Computed values

* dihafnium nitride (space group P-3m1, no. 164), V(N)^{×} center, N-rich: r²SCAN unrelaxed E_form 4.27 eV